Simulation summary

SnMgAs2 (R3m), +0.75% strain applied along the [11-20] axis
functional: PET-MAD-S 1.6 (machine-learned potential)
volume: 28 Å³ per atom